First-principles data

- CH₂NH* dissociation to CHNH* + H* on the (110) face of the γ phase of TiAl, Al-terminated: RPBE//rev-vdW-DF2 (remark: not checked against measurements) energy of reaction with all species adsorbed separately -0.28 eV
- orthorhombic NbNiSi (niobium nickel silicide) in No. 62, r²SCAN geometry, b < a < c setting: PBEsol + Boltzmann transport with a constant relaxation time (remark: the same calculation in r2SCAN missed its lab check on Hall coefficients for a constant mean free path; a component's sign depends on the scattering that is assumed) ordinary R_H at 295 K (H ∥ a, low-field limit, negative if electron-like) -3.56 ×10⁻¹⁰ m³/C, ordinary low-field Hall coefficient R_H for B ∥ b at 295 K (negative for electrons) -2.11 ×10⁻¹⁰ m³/C, ordinary weak-field Hall coefficient at 295 K with the field along the c axis (negative for electron-like carriers) -5.81 ×10⁻¹⁰ m³/C, direction-averaged ordinary low-field Hall coefficient R_H at 295 K (negative for electrons) -3.83 ×10⁻¹⁰ m³/C
- tetragonal (P42/nmc) ZrO2 with Ce on 25% of the cation sites, stress-free, one quasi-random Zr24Ce8O64 cell: DFT (PBEsol) (remark: the same calculation in r2SCAN+rVV10 missed its lab check) tr(ε^S)/3 (static, relative) 45.6, smallest principal component of the clamped static dielectric tensor 25.9, intermediate principal static κ at fixed strain 51.8, largest eigenvalue of the static dielectric tensor at fixed strain 59.2
- the gas-phase dissociative ionization e⁻ + Cr(acac)2 → Cr(acac)⁺ + acac + 2 e⁻, acac: acetylacetonato: r2SCAN-D4//ωB97X-D3(BJ) (remark: not checked against measurements) thermochemical threshold at 0 K 10.92 eV
- HCl adsorbed on Mo(110) precovered with 8.0 N per nm², 1.12 nm² cell: r2SCAN+rVV10//rev-vdW-DF2 (remark: the same calculation in rev-vdW-DF2 missed its lab check on clean surfaces; an adsorbed state may be short-lived; it binds differently on the clean surface) shift in adsorption energy vs. the clean surface (positive if weaker) 0.06 eV
- amorphous gallium-zinc oxide (5:1 Ga:Zn), Ga atom (bonded to 5 O; 3.20 Å from the defect) at interstitial H (charge -1; as H on metal; nearest metals Ga at 1.5 Å, Ga at 1.8 Å, Ga at 3.0 Å, Ga at 3.1 Å and Ga at 3.2 Å): DFT (r2SCAN) (remark: such values missed their lab check; a learned potential made the glass; usually not the lowest form at this charge) nuclear quadrupole coupling constant C_Q of ⁷¹Ga 16.4 MHz, electric field gradient asymmetry parameter 0.40
- Hf-doped zinc-blende Al₀.₆₇Sc₀.₃₃N (6.25% of cation sites) with 2.08% compensating cation vacancies, 0 GPa, Al₂₈Sc₁₆Hf₃N₄₈ quasirandom supercell, single configuration: HSE06 on r2SCAN+rVV10 geometries (remark: not checked against measurements) valence band offset relative to the wurtzite phase (anion-aligned) 0.12 eV, conduction band edge position relative to the wurtzite conduction band edge, aligned at the anions -0.79 eV
- antipolar orthorhombic (Pbca) Hf₀.₅Zr₀.₅O₂ doped with 6.25 cat.% Ce, in-plane lattice fixed to the polar phase's (001) plane at 0% biaxial strain, most stable orientation of this phase, one Hf₁₅Zr₁₅Ce₂O₆₄ special quasirandom structure: DFT (r2SCAN) (remark: not checked against measurements) short lattice constant of the pseudocubic cell 5.058 Å, intermediate-length cell edge in the pseudocubic setting 5.078 Å, longest pseudocubic lattice constant 5.286 Å
- Ge-Ge bond-breaking attack of HF₂⁻(aq) on the GeF₃-GeH₃ cluster model of germanium, 1 M etchant, 3 more waters treated explicitly, associative channel: ωB97M-V/SMD//B3LYP-D4 (remark: this method missed its lab check) Gibbs free energy of association of the separated reactants into the reactant complex at 25 °C 29.5 kJ mol⁻¹, Gibbs free energy of the first intermediate (adduct) relative to the separated reactants at 25 °C -1.5 kJ mol⁻¹, ΔG(separated reactants → TS2) for Ge–F bond formation with transfer of H at 25 °C 12.5 kJ mol⁻¹, ΔG of the second intermediate vs. separated reactants (adduct, 25 °C) 11.1 kJ mol⁻¹, Gibbs energy of the third transition state relative to the separated reactants (Ge-Ge breaks, 25 °C) 129.0 kJ/mol, free-energy change for forming the third intermediate (cleaved bond, new group at the reaction centre) from the separated reactants at 25 °C 115.0 kJ mol⁻¹
- amorphous SiO2 with 4.1 Si-CH3 per nm², C atom (in a molecule with no bond to the surface; bonded to N and 2 C; C-N 1.38 Å, C-C 1.40 to 1.41 Å) of intact adsorbed benzotriazole, coverage 0.69 per nm²: HSE06 ΔSCF on r2SCAN+rVV10 geometries (remark: not checked against measurements; one small patch, and a learned potential made the glass) core-level C 1s binding-energy shift (relative to C bonded to N and 2 C in gaseous benzotriazole, 1.38, 1.40 and 1.41 Å from its heavy neighbours) -1.22 eV
- gas-phase dissociation ZrMeF → ZrF + CH3: ωB97M-V//ωB97X-D3(BJ) (remark: not checked against measurements; a ground state's spin is unsure) BDE at 0 K 2.89 eV
- gaseous AlH2Et, name: ethyldihydridoaluminium: CCSD(T)//ωB97X-D3(BJ) (remark: not checked against measurements) EA_adiab 0.24 eV, vertical detachment energy (VDE) of the anion 0.88 eV
- fluorine-containing Σ = 3 (112)[11̄0] symmetrical tilt boundary in face-centred cubic Rh, dopant on Rh site, 5.65 dopant atoms/nm²: PBEsol + Landauer transport (remark: the same calculation in r2SCAN missed its lab check on pure metals' clean boundaries; may not be converged) change in specific resistance relative to the clean grain boundary 0.241 fΩ m², area-specific resistance 0.627 fΩ m², 1 − T̄ (T̄ = mean electron transmission probability) 59.0 %, G/A (Landauer) 0.9412 ×10¹⁵ S/m²
- Si(nPr)(OMe)3 adsorbed on β-Si3N4(0001) with 6.0 NH2 and 6.0 NH per nm², 0.67 intact molecules per nm²: r2SCAN+rVV10 d_min(H···O) for N-H···O hydrogen bonds donated by the surface 2.12 Å
- tetragonal Hf-Pd-In compound Hf₂Pd₂In in No. 127, after r2SCAN structural relaxation: LAK average Fermi velocity 5.46 ×10⁵ m/s
- model 4 of SiO₂ on polar 4H-SiC surfaces, C atom (bonded to 1 H at 1.09 Å and 3 C at 1.63 to 1.65 Å; 1.5 Å from the defect's centre; 0.9 Å into the 4H-SiC from the interface at the Si face (0001) of 4H-SiC) at a regular C-C bond with added H (charge +1; 0.2 Å into the 4H-SiC from the interface at the Si face (0001) of 4H-SiC) in a stack: PBEsol ΔSCF on HSE06 geometries (remark: atoms' shifts narrowly missed their lab check; one small model of the interface; the passivant doesn't stay bonded at the defect) C 1s BE shift (reference: mean peak position inside defect-free 4H-SiC) 3.07 eV, carbon 1s chemical shift excluding final-state screening, referred to the average photoemission line inside the defect-free SiC (4H polytype) 2.66 eV, final-state (FS) part of the carbon 1s photoemission line shift from the interior average of the 4H-SiC in the absence of the defect 0.41 eV
- Gd-substituted wurtzite AlN (16.7% cation-site substitution), zero stress, one Al₄₀Gd₈N₄₈ SQS supercell, coherent switching path through the planar layered-hexagonal structure: r2SCAN+rVV10 P_s along c (ΔP/2) 121.2 μC/cm², anion switching displacement relative to the cations (mean) 1.170 Å, effective charge of an anion over its travel -2.98 e
- N on O's site in amorphous In-Ga-Zn oxide (In:Ga:Zn = 4:2:3), at an O site originally bonded to In at 2.05 Å, In at 2.10 Å, In at 2.11 Å, Fermi level at the conduction band minimum, against ½N2 and ½O2: DD-PBE0 (remark: a learned potential made the glass; not checked against measurements, and a related check on crystals missed; a single hole may be bound too weakly; one site in one model) ΔE_f (charge 0) 4.48 eV
- gaseous PFBr2⁻, doublet, anion of: dibromofluorophosphine: ωB97X-D3(BJ) Hirshfeld charge q(P) 0.10 e, Hirshfeld charge q(F) -0.16 e, q_Hirshfeld per Br atom -0.47 e, unpaired spin population on phosphorus from Hirshfeld analysis 0.80, unpaired spin population on fluorine from Hirshfeld analysis 0.08, unpaired spin population on each bromine from Hirshfeld analysis 0.06
- the gas-phase dissociation HfCp2 → HfCp + Cp: r2SCAN-D4//ωB97X-D3(BJ) (remark: not checked against measurements; a ground state's spin is unsure) BDE at 0 K 4.65 eV
- amorphous indium-zinc oxide (1:3 In:Zn), O atom (bonded to 3 In and 1 Zn; 1.59 Å from the defect) at interstitial H (charge -1; as a hydroxyl; nearest metals In at 2.3 Å, Zn at 2.4 Å, Zn at 2.6 Å, In at 2.7 Å and Zn at 2.7 Å): HSE06 on r2SCAN geometries (remark: such values missed their lab check; a learned potential made the glass; it may ionize in a larger cell; metals trap two of the electrons, and in HSE06 such forms are almost never as stable as charge +1) ¹⁷O quadrupolar coupling constant C_Q 1.94 MHz
- HfCl₄ adsorbed on the amorphous Al₂O₃ surface carrying 7.2 OH per square nanometre, 0.90 intact molecules per nm²: r2SCAN+rVV10 (remark: not checked against measurements; one small patch, and a learned potential made the glass; the surface is metastable, as it has a lower form; a bond of the surface opens) E_ad (negative values indicate attraction to the surface) -2.61 eV
- removal of one neutral chlorine atom from IrCl(OH)⁺ in vacuum to leave Ir(OH)⁺: ωB97M-V//ωB97X-D3(BJ) (remark: not checked against measurements; a ground state's spin is unsure; spin-contaminated) dissociation energy at 0 K 3.23 eV
- process NCO(g) + e⁻ → CN(g) + O⁺(g) + 2e⁻, parent molecule: the neutral radical of the isocyanato ligand: PBE0-D3(BJ)//ωB97X-D3(BJ) (remark: not checked against measurements) thermochemical threshold at 0 K 20.01 eV